First-principles data

a lone Cu adatom on the Ti-alloyed W(110) surface, with Ti in 25% of top-layer sites was studied in r2SCAN+rVV10 (remark: the added element's arrangement is assumed), where its distance to the nearest W atom (at its lowest site) equals 2.54 Å, its height above the clean surface's outermost atom (at its lowest site) equals 1.79 Å, its Bader charge (at its lowest site) equals -0.31 e and its magnitude of its Hirshfeld spin moment (at its lowest site) equals 0.00 μB.